Relaxed structures from a DFT study of the reaction SiH3Cl* → SiH2Cl* + H* on Si-terminated tetragonal MoSi2(112) precovered with 4.0 N(CH3)2 per nm²

They can include metastable forms and reference structures, such as a clean host or a free molecule. Learned potentials proposed many of the starting structures, and made any amorphous part.

A slab (C10H30Mo24N5Si60), relaxed in rev-vdW-DF2 with the first 48 atoms held:
129
Lattice="12.8556 0 0 -3.222 9.6417 0 0 0 27.5" pbc="T T F"
Si 3.178 3.18 6
Si 9.606 3.18 6
Si -0.039 6.394 6
Si 6.389 6.394 6
Si 3.172 9.608 6
Si 9.6 9.608 6
Si 5.609 2.397 6.673
Si 12.036 2.397 6.673
Si 2.392 5.611 6.673
Si 8.82 5.611 6.673
Si -0.825 8.825 6.673
Si 5.603 8.825 6.673
Mo 1.581 1.583 7.321
Mo 8.009 1.583 7.321
Mo 4.793 4.797 7.321
Mo 11.22 4.797 7.321
Mo 1.576 8.011 7.321
Mo 8.004 8.011 7.321
Si 3.982 0.769 7.968
Si 10.41 0.769 7.968
Si 0.765 3.983 7.968
Si 7.193 3.983 7.968
Si 3.977 7.197 7.968
Si 10.404 7.197 7.968
Si 3.196 3.199 8.641
Si 9.624 3.199 8.641
Si -0.02 6.413 8.641
Si 6.407 6.413 8.641
Si 3.191 9.627 8.641
Si 9.619 9.627 8.641
Mo 5.597 2.385 9.289
Mo 12.024 2.385 9.289
Mo 2.38 5.599 9.289
Mo 8.808 5.599 9.289
Mo -0.836 8.813 9.289
Mo 5.591 8.813 9.289
Si 1.57 1.571 9.937
Si 7.997 1.571 9.937
Si 4.781 4.785 9.937
Si 11.209 4.785 9.937
Si 1.564 7.999 9.937
Si 7.992 7.999 9.937
Si 4 0.787 10.609
Si 10.428 0.787 10.609
Si 0.784 4.001 10.609
Si 7.212 4.001 10.609
Si 3.995 7.215 10.609
Si 10.423 7.215 10.609
Mo 9.615 3.2 11.244
Mo 3.191 9.631 11.249
Mo 9.617 9.625 11.244
Mo 3.195 3.199 11.256
Mo -0.021 6.417 11.259
Mo 6.411 6.406 11.26
Si 5.617 2.406 11.841
Si 12.047 2.406 11.863
Si 2.398 5.611 11.875
Si 8.832 5.614 11.869
Si -0.82 8.828 11.866
Si 5.617 8.822 11.874
Si 8.013 1.59 12.71
Si 4.775 4.816 12.749
Si 1.564 8.015 12.749
Si 1.564 1.576 12.766
Si 11.195 4.786 12.781
Si 7.99 8.012 12.764
Mo 4.015 0.802 13.147
Mo 10.442 0.806 13.129
Mo 0.777 4.007 13.13
Mo 3.999 7.227 13.124
Mo 10.433 7.233 13.146
Mo 7.229 4.015 13.159
Si 9.576 3.174 13.831
Si -0.093 6.396 13.842
Si 3.151 9.61 13.817
Si 9.543 9.616 13.823
Si 3.101 3.225 13.851
Si 6.348 6.426 13.853
Si 5.531 2.547 14.277
Si -0.845 2.539 14.486
Si 8.793 5.773 14.491
Si 2.245 5.892 14.484
Si -0.916 9.043 14.487
Si 5.492 9.093 14.483
H 4.332 5.101 16.144
N -0.824 2.489 16.224
N 8.853 5.555 16.224
N 2.385 5.898 16.23
N 5.493 9.033 16.236
N -0.919 9.168 16.227
H 4.204 0.421 16.291
H 0.904 3.679 16.341
H -1.976 6.127 16.311
H 7.485 8.341 16.299
H 10.277 1.331 16.41
H 6.889 4.818 16.437
H 6.763 0.121 16.549
H 10.021 8.324 16.494
H 0.521 6.809 16.598
C 7.864 4.768 16.942
C 3.529 5.28 16.876
C 10.149 5.541 16.888
C 6.558 8.291 16.891
C 3.346 0.233 16.95
C 11.065 1.775 17.034
C 0.227 3.115 17
H 8.154 3.697 17.001
H 10.54 4.509 16.973
H 6.298 7.22 17.017
C 4.275 9.096 17.025
C 1.388 6.41 17.148
C -2.052 8.835 17.072
H 3.802 8.103 17.155
H 2.985 1.21 17.333
H 3.261 4.306 17.338
H 0.733 0.107 17.519
H 11.549 0.964 17.611
H 0.822 2.362 17.554
H -0.202 3.809 17.749
H 3.936 5.929 17.674
H 10.586 2.456 17.766
H 1.03 5.63 17.846
H 1.803 7.234 17.761
H 0.467 9.28 17.818
H 10.071 5.967 17.905
H -1.743 8.174 17.904
H 6.762 8.712 17.893
H 7.75 5.15 17.973
H 4.5 9.507 18.026
